Calculated properties

| Crystal | Space group | System | Method | Remark | Work function φ [eV] |
|---|---|---|---|---|---|
| Mg3Ga (0001) | R-3m | 9.9 Å thin film | GGA-PBEsol | doubtful: the k-mesh, or the interpolation on it, may be too coarse | 3.72 |
| BaAg2BSe4 (100) | I-42m | 17.0 Å thin film | HISS | - | 5.73 |
| Ta2Nb | I4/mmm | (100) surface, 9.8 Å film | r2SCAN+SOC | - | 3.69 |
| V3Co7 | C2/m | (100) surface, 12.4 Å film | EV93 | doubtful | 3.40 |